DFT results

α-cristobalite SiO2(101) with 4.9 single silanols per nm², S atom (in a molecule with no bond to the surface; bonded to 3 O and C) of intact adsorbed MeSO3H, coverage 0.61 per nm² | HSE06 ΔSCF on r2SCAN+rVV10 geometries (remark: not checked against measurements) | S 2p3/2 BE shift relative to S coordinated to 3 O and one C in methanesulfonic acid (MSA) vapor: -0.53 eV
amorphous HfO2 bearing 6.7 OH groups per square nanometer, S atom (bonded to H and C, and to Hf of the surface) of intact adsorbed BuSH, coverage 0.84 per nm² | r2SCAN ΔSCF on r2SCAN+rVV10 geometries (remark: not checked against measurements; one small patch, and a learned potential made the glass) | core-level S 2p3/2 binding-energy shift (relative to S bonded to H and C in gaseous BuSH): -0.86 eV | initial-state part of the S 2p3/2 shift (relative to S bonded to H and C in gaseous BuSH): 0.67 eV | final-state (screening) part of the S 2p3/2 shift (relative to S bonded to H and C in gaseous BuSH): -1.53 eV
clean Ru(0001) surface, S atom (in C6H5S; bonded to C, and to 2 Ru of the surface) of reacted PhSH (split into C6H5S (on Ru) and H (on Ru)), coverage 0.99 per nm² | RPBE ΔSCF on r2SCAN+rVV10 geometries (remark: not checked against measurements; other products may be lower) | core-level S 2p3/2 binding-energy shift (relative to S bonded to H and C in gaseous PhSH, after adding the adsorbate-free surface's work function): -2.03 eV